Computed values

crystal; symmetry; system; functional; result
Sc₂Hf₃CO₂; P6₃/mmc; -; DFT-r2SCAN; net spin moment 0.00 μ_B/atom
Bi₄Se₅S; C2/m; temperature: 300; PET-MAD, anharmonic (SCPH), on a structure that the potential relaxed and DFT didn't; lattice anharmonicity σ at 300 K (SCPH with a machine-learned force field, zero-point effects omitted) 0.36
yttrium hafnium nitride (YHf₃N₄); P6₃/mmc; -; DFT-r2SCAN; "crystallographic density D_x 11.55 g/cm3; formation energy with respect to competing phases 39 meV per atom; atomization energy per atom 7.20 eV per atom; N(E_F) 0.28 per eV per atom"
intermetallic Ru₅Al₈; I4/mmm; -; DFT-r2SCAN; net spin moment 0.00 μ_B/atom